Simulation summary

The reaction O-H* + RuCp2 → O-Ru(C5H5)* + CpH (RuCp2 = bis(cyclopentadienyl)ruthenium) at a full inhibitor layer of acetic acid (bound by AcOH + OH* → C2H3O2* + H2O; 3.4 per nm²) on non-crystalline SiO2 with 4.1 surface OH groups per square nanometer (1.45 nm² cell, gas at 10 Pa) was studied in transition-state theory on HSE06-D3(BJ)//r2SCAN+rVV10 (remark: not checked against measurements; an unconfirmed saddle; one patch of a glass that a learned potential made; the slab has a lower form; with estimated vibrations), where its Arrhenius activation energy of the reaction from the adsorbed state (250 °C) equals 3.52 eV, its log10 of the rate constant of the reaction from the adsorbed state in s⁻¹ (250 °C) equals -22.3, its log10 of the reverse rate constant in s⁻¹ (250 °C) equals 5.3 and its log10 of the reaction probability per collision (250 °C) equals -33.0.